Simulation summary

With r²SCAN+rVV10, we obtain for Al$_4$PAs$_2$Sb (No. 121) a harmonic average of the effective mass of holes over crystal directions of 0.317 m0.
Calculations on Sr$_2$PbC$_3$O$_9$ (No. 5) with r2SCAN (remark: doubtful) yield a harmonic average of the effective mass of holes over crystal directions of 5.756 m0.